Computed values

fluorinated α-Al2O3(1-102), with 8.2 terminal F and 8.2 bridging F per nm², surface Al atom (bonded to 3 F, and to Cl of the adsorbate; 0.4 Å above the adsorbate-free surface's top heavy atom) beside reacted HfCl4 (split into Cl3Hf (on F) and Cl (on Al)), coverage 0.82 per nm² by r²SCAN ΔSCF on r²SCAN+rVV10 geometries (remark: its lab check passed, but had no case like this; the surface is metastable, as it has a lower form; its calibration, in a metal, may not carry over; other products may be lower) → Al 2p3/2 binding energy (referenced to the vacuum level of the adsorbate-free surface, calibrated to one measured line) 84.85 eV